First-principles data

Compound & Symmetry & Theory & Result \\
\hline
ZnPd2Y & Fm-3m & LDA & density of electronic states g(E) within roughly 0.2 eV on either side of the Fermi level 0.538 states/eV per atom; average electron speed at the Fermi level 6.791 10⁵ m/s \\
SnSiGe2 & P-4m2 & HSE06 & calculated bandgap energy 0.62 eV \\